Computed values

We ran GGA-PBEsol on La2Y2Ge2O (I4/mmm, tetragonal) and found that its enthalpy of formation is -1.47 eV/atom. When BaRhSnGe2 (I4mm, tetragonal) is calculated with GGA-PBEsol, the enthalpy of formation is -0.62 eV/atom. We ran r²SCAN+SOC on Nb2Ga3Pd3 (C222, orthorhombic) and found that its enthalpy of formation is -0.30 eV/atom. When L21 HfCu2Al is calculated with r²SCAN+SOC, the enthalpy of formation is -0.36 eV/atom. When NaLi3Cl2I2 (C2, monoclinic) is calculated with LDA+SOC (remark: doubtful: it includes the strain energy of another functional's geometry), the enthalpy of formation is -1.69 eV/atom. When Sr2LuSbO6 (C2/m, monoclinic) is calculated with MS0, the enthalpy of formation is -2.89 eV/atom. When As2Se3 (P-3m1) is calculated with optB88-vdW, the enthalpy of formation is -0.13 eV/atom. Measurements on As2Se3 (phase not stated) find a formation enthalpy of -102.6 kJ/mol, or -0.2127 eV/atom. When SrSnS2 (R-3m, rhombohedral) is calculated with GGA-PBEsol, the enthalpy of formation is -1.29 eV/atom. We ran r²SCAN on LaAuSi (P63/mmc) and found that its enthalpy of formation is -0.94 eV/atom. We ran r²SCAN on W2Mo2Ge3Si5 (P4mm, tetragonal) and found that its enthalpy of formation is -0.21 eV/atom. When HfZrPtSe6 (P3m1, trigonal) is calculated with rev-vdW-DF2, the enthalpy of formation is -1.05 eV/atom. We ran r²SCAN on Na2ScO6Cl (R-3, rhombohedral) and found that its enthalpy of formation is -1.16 eV/atom. We ran LAK on Ba2Pd (I4/mmm, tetragonal) and found that its enthalpy of formation is -0.39 eV/atom. We ran optPBE-vdW on InSbS4 (P2/m, monoclinic) and found that its enthalpy of formation is -0.38 eV/atom. When Bi2Se2IBr (Pm, monoclinic) is calculated with rVV10, the enthalpy of formation is -0.64 eV/atom. We ran GGA-PBEsol on RbCsAg3AuSb2 (Cm, monoclinic) and found that its enthalpy of formation is -0.11 eV/atom. When InAl2SbAs2 (Immm, orthorhombic) is calculated with r²SCAN, the enthalpy of formation is -0.11 eV/atom. When Ge4SSe2Te (Cmmm, orthorhombic) is calculated with MS1 (remark: doubtful: it includes the strain energy of another functional's geometry), the enthalpy of formation is -0.10 eV/atom. When ScSb2Se2S2Br (C2/m, monoclinic) is calculated with GGA-PBEsol, the enthalpy of formation is -0.86 eV/atom. When Zn4Hg2Se4TeS (Cm, monoclinic) is calculated with PET-MAD-S 1.6 (machine-learned potential), the enthalpy of formation is -0.60 eV/atom. We ran r²SCAN+rVV10 on BaMgGa3 (I-4m2, tetragonal) and found that its enthalpy of formation is -0.46 eV/atom. When TiPtNiZn (I-4m2) is calculated with HSE (remark: doubtful: it includes the strain energy of another functional's geometry), the enthalpy of formation is -0.72 eV/atom. We ran GGA-PBEsol on Ti2WAl5 (Pmm2, orthorhombic) and found that its enthalpy of formation is -0.27 eV/atom. We ran PET-OMat-S (machine-learned potential) on MgHg4STe4 (Imm2, orthorhombic) and found that its enthalpy of formation is -0.33 eV/atom. When VPdAl2 (P4/mmm) is calculated with RPA@r²SCAN, the enthalpy of formation is -0.52 eV/atom. We ran r²SCAN on Ca2RhN2 (I4/mmm, tetragonal) and found that its enthalpy of formation is -0.71 eV/atom. We ran rVV10 on Mo4S5Se3 (Pm, monoclinic) and found that its enthalpy of formation is -0.71 eV/atom. We ran GGA-PBEsol on LiYNiSi (F-43m, cubic) and found that its enthalpy of formation is -0.58 eV/atom. We ran r²SCAN on vacancy-ordered double perovskite Rb2SnCl6 and found that its enthalpy of formation is -1.76 eV/atom. In experiments on it, the formation enthalpy is -1529 kJ/mol (single crystal, 298 K). When MgZn5Se6 (Pmm2, orthorhombic) is calculated with PET-OMAD-S+D3(BJ) (machine-learned potential), the enthalpy of formation is -0.69 eV/atom. We ran GGA-PBEsol on RbCsK3F5 (Cm, monoclinic) and found that its enthalpy of formation is -2.68 eV/atom. We ran r²SCAN on InAl5As3Sb3 (P3m1, trigonal) and found that its enthalpy of formation is -0.38 eV/atom.